## H/Si(100)-(2×1) (1 H per dimer atom) vs a-SiO2 (OH density 4.1 nm⁻²), initial uptake of (benzene)(1,3-cyclohexadiene)ruthenium with no inhibitor, partial pressure of the precursor: 10 Pa
transition-state theory on HSE06-D3(BJ)//r2SCAN+rVV10 (no better than guessing on published processes) results
remark: r2SCAN+rVV10 missed its lab check on sticking probabilities; first steps on ideal surfaces, not a film's selectivity; one patch of a glass that a learned potential made; the limits are for a further step that takes 1 s or no time; the slab has a lower form; this approach missed its lab check on selectivity; uptake on H-terminated Si may be too low; uptake on SiO2 may be too low
lower limit of log10 of the uptake rate on H-terminated Si over that on SiO2 (150 °C): -10.4
lower limit of log10 of the uptake rate on H-terminated Si over that on SiO2 (250 °C): -10.5
lower limit of log10 of the uptake rate on H-terminated Si over that on SiO2 (350 °C): -9.7
upper limit of log10 of the uptake rate on H-terminated Si over that on SiO2 (150 °C): -2.4
upper limit of log10 of the uptake rate on H-terminated Si over that on SiO2 (250 °C): 0.8
upper limit of log10 of the uptake rate on H-terminated Si over that on SiO2 (350 °C): 3.0